Simulation summary

According to r²SCAN, Cu2O(OH)F (Cc) has a magnetization M of 0.00 μB per atom.
At the r²SCAN+rVV10 level, trigonal Ba₂TiSnS₆ (P3̄m1) shows a mass per unit volume of 4.39 g/cm^3, a decomposition energy (negative if stable) of 73 meV/atom and a cohesive energy of 4.73 eV atom⁻¹.
At the r²SCAN level, tetragonal CaCo₂SiAs (P4/mmm) shows a formation energy of -0.56 eV atom⁻¹.
According to an optimally tuned hybrid with spin-orbit coupling, rhombohedral ordered Mg₀.₅Zn₀.₅TiO₃ (R3) has a calculated bandgap of 5.51 eV.